Computed values

According to MACE-MPA-0+D3(BJ) (machine-learned potential), SnSiO4 in C2/c has an atomic volume of 18.0 Å3/atom.